Within r2SCAN+rVV10, La3ZrSb5 [P6_3/mcm, #193] is found to have an ε1 at 633 nm of 6.0 and an imaginary permittivity ε″ at 633 nm of 19.
Within r2SCAN, Ti2Co2Ga [Immm, #71] is found to have a nearest-neighbour Co–Co distance of 2.30 Å, a nearest-neighbour bond length d(Ti–Co) of 2.40 Å and a nearest-neighbour bond length d(Co–Ga) of 2.42 Å.
Within HSE06, RbAlF4 [P4/mbm, #127] is found to have a calculated VBM–CBM gap of 9.52 eV.
La5Co2Au [I4/mcm, #140] was studied in r2SCAN, where its net magnetic moment μ equals 0.00 μB per atom.